DFT results

Q: What does PBEsol ΔSCF on r2SCAN+rVV10 geometries give for a C atom (in C2H6Ga; bonded to 3 H and Ga; one of 2 alike) of the adsorbed product of the step O-H* + GaMe3 → O-GaMe2* + CH4 on (101)-oriented α-cristobalite SiO₂ with a single-silanol surface concentration of 4.9 × 10¹⁴ cm⁻² (adsorbate coverage of 0.61 per nm²) (remark: not checked against measurements; the product may have lower forms)?
A: The C 1s CLS (ref.: C bonded to 3 H and Ga in GaMe3 gas) is -0.36 eV.

Task: estimate the RPBE ΔSCF on r2SCAN+rVV10 geometries result for a C atom (bonded to 3 H and C) of intact adsorbed BuNH2 on Ru(0001) with 1 ML of H in fcc sites (adsorbate coverage of 0.99 per nm²) (remark: not checked against measurements; the hole is probably overscreened in this small cell).
Answer: core-level C 1s binding-energy shift (relative to C bonded to 3 H and C in gaseous BuNH2, after adding the adsorbate-free surface's work function) -0.55 eV